Computed values

N12-SX run on SnZnAg2STe3 in Cm finished: computed minimum direct energy gap = 0.409 eV
DFT (r2SCAN) run on MoNi5 in P-62m, at 5 GPa finished: computed bandgap = 0.00 eV
DFT (r2SCAN) run on Na3Ag3Bi2 in R-3m finished: V/N = 26.6 Å³ per atom
DFT (r2SCAN) run on FePdCo4 in Cm finished: computed bandgap = 0.00 eV
MACE-MPA-0 (machine-learned potential) run on AlLiAgSc in F-43m finished: lowest zone-center optical phonon frequency (negative if imaginary) = 160.5 cm^-1
r2SCAN-L run on Mo2SSe3 in P3m1 finished: computed minimum direct energy gap = 1.139 eV
DFT (PBEsol) run on La4MnPdN4 in Cmmm finished: net magnetization = 0.35 μ_B/atom
OFR2 run on Pd3Ba2 in R-3m finished: electronic density of states near the Fermi level (within about 0.2 eV) = 0.152 states/eV per atom